Computed values

RPBE//rev-vdW-DF2 gives OOH adsorbed on Ir(111) precovered with 1.9 (EtCp) per nm² (1.61 nm² cell) (remark: the same calculation in rev-vdW-DF2 missed its lab check on clean surfaces; an adsorbed state may be short-lived) a formation energy (against H2O(g) and H2(g)) of 3.75 eV.
HSE06 predicts that the W–vacancy complex (W(Hf)–V(O)) in baddeleyite-type hafnium(IV) oxide (occupying the O(3 Hf, mean 2.08 Å) site, net magnetization 2 μB in charge state +2 and 1 μB in charge state +1, metastable configuration in charge states +2 and +1) (remark: such barriers missed their lab check, and real ones can be far lower) has a classical capture barrier from the configuration-coordinate curves (electron capture at charge +2) of 0.50 eV and a Marcus capture barrier (electron capture at charge +2) of 0.45 eV.